DFT results

| Crystal | Space group | System | Method | Remark | Result |
|---|---|---|---|---|---|
| ScY2Mg | P4mm, tetragonal | Mg(i)⁰ center, relative to the pure elements, supercell of 32 atoms | r²SCAN | - | defect formation enthalpy ΔHf 1.6 eV |
| InPd6Sb | P-6m2, hexagonal | - | HSEsol | - | density of states N(E) averaged over approximately EF ± 0.4 eV 0.293 states/eV per atom |
| SiSn | Cm, monoclinic | - | DFT-LDA | - | density of states N(E) averaged over approximately EF ± 0.4 eV 0.077 states/eV per atom |
| Sc4Y5Mg | P4/mmm, tetragonal | - | MACE-MPA-0 (machine-learned potential) | - | min. optical phonon freq. at Γ (imag. as negative) 43.47 cm⁻¹ |
| WLiRbO4 | I-4, tetragonal | - | HSE | - | average volume per atom 19 Å3/atom |
| 2H-carborundum | - | Au(Si) center, 1/36 substitution | GGA-PBEsol | doubtful: the moment doesn't fit the electron count, so bands are partly filled on this k-mesh | net spin magnetization integrated over the cell 1.222 μB; largest local spin magnetic moment μ_spin 0.197 μB |
| GaIn3P2Sb2 | R3m, rhombohedral | - | vdW-DF2 | - | calculated electronic band gap 0.0 eV |
| Co7Pd2Ni5 | P3m1 | - | PET-OMat-S (machine-learned potential) | - | C44 58.40 GPa; Poisson's ratio (Hill) 0.317 |
| Zr2GaSb3 | P-4m2 | neutral Sb vacancy (9-fold site), 24-atom cell, from the pure elements | SCAN+rVV10 | doubtful: it includes the strain energy of another functional's geometry | defect formation enthalpy ΔHf 3.1 eV |
| ZrHf3S6Se2 | Pm, monoclinic | S(i)⁰ center, calculated in a cell of 24 atoms | r²SCAN+D3(BJ) | - | calculated widest DOS gap near the Fermi level EF 0.992 eV; calculated electronic gap between occupied and empty levels 0.992 eV |
| CrSrBaO4 | P2_1/m, monoclinic | (100) slab, d_slab = 11.1 Å | HSE | - | total magnetic moment per atom 0.3 μB/atom |
| AlZn2Ca4 | R-3m, rhombohedral | Hg(Al) center, 1/4 substitution | mTASK | - | density of states N(E) averaged over approximately EF ± 0.4 eV 0.533 states/eV per atom |